r²SCAN run on Mn6GeSi (P4/mmm, tetragonal) finished: local magnetic moment on Ge = -0.08 Bohr magnetons, local magnetic moment on Si = -0.09 Bohr magnetons
r²SCAN run on Y3CS2 (C2/m, monoclinic) finished: product of resistivity and electron mean free path along the least favourable axis = 26.7 ×10⁻¹⁶ Ω m²
r²SCAN run on Mg2VO3(PO4) (Cm, monoclinic) finished: bulk-to-shear modulus ratio = 2.17, longitudinal wave speed c_L = 7.56 km/s, v_t = 4.04 km/s, average sound velocity = 4.51 km/s, Debye temperature θ_D = 599 K, amorphous limit of the lattice thermal conductivity = 1.7 W/m-K
r²SCAN run on Rb2TlMgF5 (Immm, orthorhombic) finished: electronic band gap at the r2SCAN level without SOC = 4.73 eV
r2SCAN + spin-orbit coupling run on Hf3Ni3Sb4 (I-43d, cubic) finished: spin splitting of the valence band = 65 meV, conduction band spin-splitting energy = 0.00 meV
r²SCAN run on langbeinite-type Rb2Cd2(SO4)3 finished: bulk-to-shear modulus ratio = 1.68, longitudinal wave speed c_L = 4.07 km/s, v_t = 2.35 km/s, average sound velocity = 2.60 km/s, Debye temperature θ_D = 316 K, amorphous limit of the lattice thermal conductivity = 0.81 W/m-K
r2SCAN+rVV10 run on C9H16O5S (P21, monoclinic) finished: bulk modulus B = 15 GPa
r²SCAN run on Ba2Pt6ZnGe (C2/m) finished: interband imaginary permittivity ε″ at 3 eV = 14, interband imaginary permittivity ε″ at 5 eV = 5.0
r2SCAN+rVV10 run on PmGdO2I2 (P4mm, tetragonal) finished: cell volume per atom = 24.5 Å^3/atom
r2SCAN+U run on CrRhO4 (Cmmm, orthorhombic) finished: average Bader volume per Cr atom = 7.0 Å³, average Bader volume per Rh atom = 10.4 Å³, average Bader volume per O atom = 10.6 Å³
r²SCAN run on La2Rh3IrGe4 (P-4m2, tetragonal) finished: formation energy = -0.94 eV atom⁻¹
r²SCAN run on CdMnSnS4 (Imma) finished: computed bandgap = 0.00 eV